First-principles data

At the r2SCAN level, IrCuZn2 [Cmmm, orthorhombic] shows a first-neighbor distance r(Cu–Zn) of 2.58 angstrom and a first-neighbor distance r(Ir–Zn) of 2.58 angstrom.